First-principles data

According to r²SCAN+D3(BJ), a sheet of Sb2Se2Te (space group R3m) (1 layer) (remark: doubtful) has an electron affinity χ of 4.1 eV.
According to r²SCAN+rVV10, a sheet of BiSbSTe2 (space group R3m) (1 layer) (remark: doubtful) has an electron affinity χ of 4.8 eV.
According to DFT (LDA), a monoclinic O₂STeZr₂(100) slab (space group P2₁) (film thickness 5.8 Å) has an electron affinity χ of 4.3 eV.
At the DFT-PBEsol level, the (11-20) surface of Cd4As2S (space group P3m1) (8.9 Å film) shows an electron affinity χ of 4.3 eV.
At the DFT-PBE level, the (0001) surface of InGaO3 (space group R-3) (9.4 Å film) shows an electron affinity χ of 4.4 eV.
At the r²SCAN+D4 level, a 2D form of monoclinic ordered Mg₀.₅Cd₀.₅I₂ (space group C2/m) (N = 4 layers) shows an electron affinity χ of 3.8 eV.
According to DFT-PBEsol, a Fe2P-type barium chloride(101̄0) slab (film thickness 6.9 Å) has an electron affinity χ of 2.3 eV.
According to DFT (LDA), a 2D form of monoclinic HfS₄Sn (space group C2/m) (1-layer-thick film) has an electron affinity χ of 6.6 eV.
At the PBE+D3(BJ) level, a sheet of NbSeSBr2 (space group P-1) (2 layers) shows an electron affinity χ of 3.8 eV.
According to MS2, a tetragonal hafnia(100) slab (film thickness 5.3 Å) has an electron affinity χ of 1.9 eV. In the lab, HfO2 (phase not stated) shows an electron affinity of 2.7 eV.
At the DFT (LDA) level, a sheet of In2SeS (space group Pm) (1 layer) shows an electron affinity χ of 4.6 eV.
According to DFT-PBE, an orthorhombic Cu₂O₃Sr(100) slab (space group Pmmn) (film thickness 4.0 Å) has an electron affinity χ of 4.5 eV.